Calculated properties

compound, system, theory, remark, result
bare Ir(111), "Mg atom (in C5H5Mg; bonded to 5 C, and to 3 Ir of the surface) of reacted MgCp2 (split into C5H5Mg (on Ir) and C5H5 (on Ir)), coverage 0.98 per nm²", RPBE ΔSCF on r2SCAN+rVV10 geometries, "its lab check passed, but had no case like this; its calibration, in a metal, may not carry over; other products may be lower", "EB(Mg 2p3/2) (EF = 0, calibrated to one experimental line) 49.56 eV"
bare MgO(100), "surface Mg atom (bonded to 5 O, and to N of the adsorbate; 0.1 Å above the adsorbate-free surface's top heavy atom; one of 2 alike) beside intact adsorbed SiH2(NHtBu)2, coverage 0.71 per nm²", r2SCAN ΔSCF on r2SCAN+rVV10 geometries, "its lab check passed, but had no case like this; its calibration, in a metal, may not carry over", "Mg 2p3/2 core ionization energy (relative to the vacuum level of the surface with no adsorbate, calibrated using one experimental peak) 53.73 eV"